[DFT-PBEsol] ZrNbMn2Ge2 (#99): ΔHf = -0.52 eV/atom
[DFT-PBEsol] SrPt2GaAl (#119): ΔHf = -0.88 eV/atom
[hybrid DFT (HSE06)] MgTiF6 (#163): ΔHf = -3.64 eV/atom
[DFT (r2SCAN)] Ni2SnSb (#38) (remark: doubtful: it includes the strain energy of another functional's geometry): ΔHf = -0.08 eV/atom